{"compound": "PdTe₂(0001) on a Co₂MnGa(111) substrate", "method": "r²SCAN+rVV10", "work of separation [J/m²]": 3.62, "shortest distance across [Å]": 2.50, "contact potential [eV]": 0.64}
{"compound": "ErSb(100) on a ZrRu(100) substrate", "method": "r²SCAN+rVV10", "work of separation [J/m²]": 2.87, "shortest distance across [Å]": 2.60, "contact potential [eV]": 0.15}
{"compound": "InGa₃N₄(010) [wurtzite (11-20)] on an Ag₂SO₄(001) substrate", "method": "r²SCAN+rVV10", "work of separation [J/m²]": 1.25, "shortest distance across [Å]": 1.95, "interface dipole [eV]": 0.18}
{"compound": "LaSn₃(100) on a Tb(101̄1) substrate", "method": "r²SCAN+rVV10", "work of separation [J/m²]": 2.75, "shortest distance across [Å]": 3.04, "contact potential [eV]": 1.25}